Computed values

formula	symmetry	functional	remark	result
cubic NdSe(100) grown on orthorhombic BaPbO3(100)	-	r2SCAN+rVV10	this method failed a lab check: work of separation	interfacial work of separation 3.84 J m-2
P-421m BaS3(001) on F-43m InP(110), fit 3	-	r2SCAN+rVV10	-	interfacial work of separation 0.676 J m-2; d_min (film–substrate) 2.07 Å; interface dipole 0.0667 eV
hexagonal Zr3Al3C5(0001) contact on monoclinic Zn2V2O7(110)	-	r2SCAN+rVV10 with HSE06 band edges	this method failed a lab check: a barrier's change between two metals on one substrate	ΦBn 0.306 eV; ΦBp 3.15 eV
cubic ZnSe2(110) grown on cubic CdSe(110), lattice match 3	-	r2SCAN+rVV10	-	interfacial work of separation 0.741 J m-2; d_min (film–substrate) 2.47 Å; interface dipole -0.174 eV
cubic GaN(111)A grown on hexagonal MoSe2(0001)	-	r2SCAN+rVV10	-	d_min (film–substrate) 1.80 Å; interface dipole -0.0500 eV
Al3Ru on an a-ZrO2 substrate	-	r2SCAN	a learned potential made the glass; this method failed a lab check: effective work function on HfO₂	effective work function (EWF) 3.63 eV
hexagonal Mg(0001) grown on cubic GeTe(100), lattice match 2	-	r2SCAN+rVV10	-	d_min (film–substrate) 2.82 Å; interface dipole -0.465 eV
tetragonal Ti5Si4(001) grown on orthorhombic Na2S5(001)	-	r2SCAN+rVV10	-	d_min (film–substrate) 2.14 Å; interface dipole -0.176 eV
face-centered cubic Ag(111) grown on hexagonal CdSe(11-20), lattice match 3	-	r2SCAN+rVV10	this method failed a lab check: work of separation	interfacial work of separation 0.852 J m-2
β-Al0.5Ga1.5O3/β-Al1.5Ga0.5O3 heterojunction (substrate: β-Al0.5Ga1.5O3(−201))	-	a dielectric-dependent hybrid with spin–orbit coupling	this method failed a lab check: barrier for holes	hole barrier from the first layer into the second layer 0.351 eV
GaS on TiNBr	-	r2SCAN+rVV10 with HSE06 band edges	this method failed a lab check: barrier for holes	hole barrier from the bottom layer into the top layer -0.135 eV
tetragonal WSi2(001) grown on wurtz-stannite Cu2HgSiSe4(010)	-	r2SCAN+rVV10	-	d_min (film–substrate) 2.30 Å; interface dipole 0.0657 eV
Im-3m W(111) on Pnma ZrPtGe(001)	-	r2SCAN+rVV10	-	interfacial work of separation 4.43 J m-2; d_min (film–substrate) 2.61 Å; contact potential difference -0.500 eV
P63/mmc InGaO3(11-20) on Fm-3m AgCl(110)	-	r2SCAN+rVV10	-	interfacial work of separation 1.02 J m-2; d_min (film–substrate) 2.28 Å; interface dipole -0.948 eV
Tl3In5Se8	P422, #89	r2SCAN	-	total magnetic moment per atom 0.0 μB per atom
orthorhombic La3TaO7(110)/cubic Ge(111)	-	r2SCAN+rVV10 with HSE06 band edges	-	hole barrier from the film into the substrate -2.40 eV; electron barrier from the substrate into the film 1.86 eV
β-Al1.5Ga0.5O3/β-Al0.75Ga1.25O3 heterojunction (substrate: β-Al1.5Ga0.5O3(001))	-	a dielectric-dependent hybrid with spin–orbit coupling	-	electron barrier from the first layer into the second layer -0.744 eV; calculated energy gap of the first layer 7.04 eV; calculated energy gap of the second layer 6.11 eV
orthorhombic K2Se3(100)/orthorhombic YF3(010)	-	r2SCAN+rVV10 with HSE06 band edges	-	hole barrier from the film into the substrate 5.18 eV; electron barrier from the substrate into the film -3.65 eV
fcc Pt(100) grown on orthorhombic CoAsS(010)	-	r2SCAN+rVV10	-	d_min (film–substrate) 2.23 Å; interface dipole 0.507 eV
1L-WSi2N4/1L-Bi2Te2Se	-	r2SCAN+rVV10 with HSE06 band edges	-	electron barrier from the bottom layer into the top layer 1.97 eV
tetragonal CsAgO(110)/hexagonal GaN(11-20)	-	r2SCAN+rVV10 with HSE06 band edges	-	hole barrier from the film into the substrate 0.642 eV; electron barrier from the substrate into the film 0.176 eV
trigonal Ta2C(0001) grown on tetragonal HgI2(001)	-	r2SCAN+rVV10	-	d_min (film–substrate) 2.77 Å; interface dipole 0.481 eV
1:2 ordered perovskite Ba3MgNb2O9(01-11) grown on P-AuBr(001)	-	r2SCAN+rVV10	-	interfacial work of separation 0.392 J m-2; d_min (film–substrate) 2.60 Å; interface dipole -1.33 eV
trigonal Ag2F(01-11) grown on cubic TaC(100)	-	r2SCAN+rVV10	-	interfacial work of separation 1.96 J m-2; d_min (film–substrate) 2.03 Å; contact potential difference 1.08 eV